Crystal & Space group & Method & Remark & Energy of mixing from CaAg3Ga2 and CaAu3Ga2 in the Cmmm structure [meV/atom] \\
\hline
Ca$_{2}$Ag$_{3}$Au$_{3}$Ga$_{4}$ intermetallic & Imm2 & rVV10 & doubtful: it includes the strain energy of another functional's geometry & -20.67 \\